First-principles data

Calculations on Pb substituting for Sn in ZnSnAsSb (space group Cc) (1 in 8) with r2SCAN meta-GGA yield a substitution energy of 0.44 eV.
With DFT (PBEsol), we obtain for Bi_{W} in Nb3WMo4 (space group P4/mmm) (1/4 substitution) a substitution energy of 2.82 eV.
With SevenNet-l3i5 (machine-learned potential), we obtain for Ca_{Sr} in Ba3SrPt (space group R-3m) (1/7 substitution) a substitution energy of 0.02 eV.
With r2SCAN meta-GGA, we obtain for Ga_{Mg} in Rb3MgH5 (space group I4/mcm) (1/4 substitution) a substitution energy of 1.75 eV.